Simulation summary

HSE06 hybrid DFT gives beta-BeO ((100) in-plane biaxial strain of +3%, no out-of-plane cell relaxation) a calculated smallest valence-to-conduction band gap at the same k-point of 8.604 eV, a hole effective mass (harmonic mean over directions) of 1.244 mₑ, a median photon energy of the optical transitions of 15.89 eV, a strain energy of 19.63 meV per atom and an average of the two in-plane principal stresses (tension taken as positive) of 14.35 GPa. When unstrained BeO (wurtzite, P63mc) is measured, the band gap is 10.63 eV (77 K, direct).
DFT (PBEsol) predicts that orthorhombic MnFePtCo (Imm2) has a lattice parameter along the a axis of 3.584 Å, a length of lattice vector b of 3.631 Å, a lattice parameter c of 7.290 Å, a mass per unit volume of 12.77 g cm⁻³, a mean NN distance of 2.533 Å and a min. Co–1NN distance of 2.523 Å.
vdW-DF3-opt2 gives Ca2Pt2Hg (Immm) an atomic volume of 22.0 Å³/atom.
N12 predicts that cubic Rb3NiH6 (Fm-3m) has a formation energy from the elements of 0.05 eV/atom.
rVV10 gives tetragonal NiPt5Zn4 (P4/mmm) a min. optical phonon freq. at Γ (imag. as negative) of 38.08 1/cm.
DFT (PBEsol) gives tetragonal Ti2MoAl (P4/mmm) a min. optical phonon freq. at Γ (imag. as negative) of 175.4 1/cm.
DFT (PBEsol) predicts that Pb3Sn2Se5 (I4/mmm) (-0.5% biaxial strain in the (001) plane) has a strain energy of 0.690 meV per atom and an average of the two in-plane principal stresses (tension taken as positive) of -0.771 GPa.
r2SCAN meta-GGA gives triclinic BeCu2ZrS4 (P1) a hole effective mass (harmonic mean over directions) of 0.539 mₑ and an energy relative to the I-42m ordering of -23.33 meV per atom.
r2SCAN meta-GGA predicts that Pd10Au2SeS (I4/mmm) (+2% uniaxial strain along [001]) has an atomic volume of 16.1 Å³/atom.
GW (G0W0 from PBE) predicts that GaAl3Sb4 (P-43m) has a calculated bandgap energy of 1.04 eV.
LAK predicts that HfZrSe6 (Pm) (on the lattice of HfZrS6) has a density of electronic states g(E) within roughly 0.2 eV on either side of the Fermi level of 0.154 states/eV per atom.
RPA@r²SCAN predicts that trigonal HfTaGaC (P-3m1) has a formation energy from the elements of -0.70 eV/atom.
DFT (PBEsol) gives trigonal Pt2NiCuAl6 (P3m1) a density of electronic states g(E) within roughly 0.2 eV on either side of the Fermi level of 0.198 states/eV per atom.
DFT (PBEsol) predicts that Ni3Ag3Sn2 (P4mm) (-2.4% biaxial strain in the (001) plane) (remark: doubtful) has a strain energy of 3.714 meV per atom.
GAM predicts that monoclinic In5GaP6 (C2/m) has a formation energy from the elements of 0.32 eV/atom.
r²SCAN+rVV10 gives orthorhombic PbSiGe2 (Amm2) an atomic volume of 26.1 Å³/atom.